Simulation summary

a-InGaZnO₄, nearest metal to an H on metal at an O vacancy holding one H (charge -1; with two electrons trapped on metals) by HSE06 ΔSCF on r2SCAN geometries (remark: not checked against measurements; a learned potential made the glass; without the cell's charged background, about 0.2 eV higher per unit of positive charge; most sites may ionize in a larger cell; some sites include a lasting rearrangement of the glass; most sites are probably less stable than at charge +1) => average In 3d chemical shift at 16 indium sites from the mean indium binding energy in the defect-free film -0.21 eV, lowest In 3d chemical shift from the mean indium binding energy in the defect-free film (16 sites where the atom is indium) -0.67 eV, highest indium 3d binding-energy shift among the 16 sites occupied by indium, with that element's mean in the defect-free film taken as zero 0.34 eV, average In 3d BE shift for the 7 sites with 4 O and 1 H nearest neighbors (vs. the In mean in the defect-free film) -0.17 eV, average In 3d BE shift for the 7 sites with 5 O and 1 H nearest neighbors (vs. the In mean in the defect-free film) -0.32 eV
Ag(111) (clean surface), Cl atom (bonded to 3 Ag of the surface) of the adsorbed product of the step MoO2Cl2 → MoO2Cl* + Cl*, surface coverage 0.87 nm⁻² by RPBE ΔSCF on r2SCAN+rVV10 geometries (remark: its lab check passed, but had no case like this; the product may have lower forms) => Cl 2p3/2 BE (vs. EF, one-point calibration to experiment) 197.68 eV
amorphous InZnO_x (In/Zn = 5/1), In atom (bonded to 5 O at 2.05 to 2.47 Å), pristine structure from quench run 7 by LAK on r2SCAN geometries (remark: such values missed their lab check, which had only other elements; a learned potential made the glass) => quadrupole coupling constant C_Q of ¹¹⁵In 255 MHz
cubic Ir in Fm3̄m, cleavage along a (111) plane doped with P at Ir sites, P at the cleaved surface after relaxation, P areal density 3.91 nm⁻², i.e. 1 per 4 in-plane primitive cells, uncharged cell, interlayer spacing 2.22 Å at the cut by r2SCAN meta-GGA => work function Φ (of the face with P) 5.16 eV